DFT results

hybrid DFT (HSE06) predicts that vanadium (V, which isn't a vacancy) on Hf's site in monoclinic HfO2 in P21/c (net spin 0 μB at charge +1 and 1 μB at charge 0) (remark: such energies were too low in their lab check) has an E_em for electron capture at q = +1 (vertical, if radiative) of 2.91 eV and a vertical photoionisation energy for electron release from charge state 0 of 5.12 eV.